(110)-oriented molybdenum with 4.8 × 10¹⁴ chlorine atoms/cm² added to its bare surface, recoil ejection of Mo from the surface, kick along the outward normal to the Mo atom, which has 10 Mo-Mo and 2 Mo-Cl bonds to the surface and lies 1.82 Å below the highest atom, 0.84 nm² cell at 0 K by r2SCAN molecular dynamics (remark: not checked against measurements) → outward kinetic energy of the emitted molybdenum atom far from the surface, estimated for a recoil of 9.989 eV 0.04 eV